First-principles data

ordered Sr0.5Ca0.5O (R-3m), under an applied pressure of 6 GPa | PW91 | lowest Γ-point phonon frequency excluding acoustic modes (imaginary reported as negative) 148.4 1/cm
ordered Pt3Sb0.5P0.5 (I4mm) | PET-OMAD-S (machine-learned potential) | lowest Γ-point phonon frequency excluding acoustic modes (imaginary reported as negative) -62.94 1/cm
NbO8TiW2 (Pmmm) | PET-OMat-S (machine-learned potential) (remark: doubtful: it relaxed to a cell whose proportions differ from the given one's by over 8%) | lowest Γ-point phonon frequency excluding acoustic modes (imaginary reported as negative) -259.7 1/cm
Al3P2As (P3m1) | DFT (PBE) | lowest Γ-point phonon frequency excluding acoustic modes (imaginary reported as negative) 80.43 1/cm
pyrite-type FeTe2 (Pa-3) | DFT (PBE) | lowest Γ-point phonon frequency excluding acoustic modes (imaginary reported as negative) 96.65 1/cm
CdO (P42/mnm) | PET-OMat-S (machine-learned potential) | lowest Γ-point phonon frequency excluding acoustic modes (imaginary reported as negative) 28.77 1/cm
GaSbSe2Te, 2D slab, under an in-plane biaxial strain of +1.5% | PET-MAD-S 1.6 (machine-learned potential) | lowest Γ-point phonon frequency excluding acoustic modes (imaginary reported as negative) -29.05 1/cm
BaHfO6SnTi (F-43m) | MACE-MPA-0 (machine-learned potential) | lowest Γ-point phonon frequency excluding acoustic modes (imaginary reported as negative) -135.7 1/cm
LiTaO3 (Cmcm), -2% biaxial strain in the (100) plane | PET-OMAD-S (machine-learned potential) | lowest Γ-point phonon frequency excluding acoustic modes (imaginary reported as negative) 92.44 1/cm
GeHfO6Si (P2) | MACE-MPA-0 (machine-learned potential) | lowest Γ-point phonon frequency excluding acoustic modes (imaginary reported as negative) -73.78 1/cm
ordered Si0.5Ge0.5 (P3m1), under an applied pressure of 3 GPa | AM05 | lowest Γ-point phonon frequency excluding acoustic modes (imaginary reported as negative) 60.75 1/cm
AsIn3P2 (I-4m2) | PBE+D4 | lowest Γ-point phonon frequency excluding acoustic modes (imaginary reported as negative) 50.27 1/cm